- diamond-cubic Ge (Fd3̄m), In_Ge-Fᵢ complex, at the measured lattice, charge 0: r²SCAN (remark: such values missed their lab check; one k-point can split like atoms by about 0.3 eV) initial-state Ge 2p ΔBE referenced to the defect-free host (1 atom, distance to defect center 4.3 Å, algebraic minimum over 2 nonequivalent sites at that distance) -0.15 eV, Ge 2p BE(defective) − BE(pristine), initial state only, 2-atom mean for the higher-valued of 2 kinds of site at 4.3 Å from the defect centre 0.09 eV, ΔEB(Ge 2p) relative to the perfect crystal (initial state, mean of 2 atoms 4.4 Å from the defect centre) -0.05 eV, Ge 2p initial-state CLS (binding-energy scale, perfect-crystal reference) of one atom at a distance of 6.0 Å from the defect centre 0.10 eV
- α-quartz GeO₂, Hᵢ-Hᵢ complex, charge 0: r²SCAN (remark: such values missed their lab check) ΔEB(Ge 2p) relative to the perfect crystal (initial state, mean of 2 atoms 3.1 Å from the defect centre) 0.01 eV, Ge 2p initial-state CLS (binding-energy scale, perfect-crystal reference) of one atom at a distance of 3.6 Å from the defect centre -0.04 eV, ΔEB(O 1s) relative to the perfect crystal (initial state, mean of 2 atoms 4.6 Å from the defect centre) -0.04 eV, O 1s initial-state CLS (binding-energy scale, perfect-crystal reference) of one atom at a distance of 5.0 Å from the defect centre -0.05 eV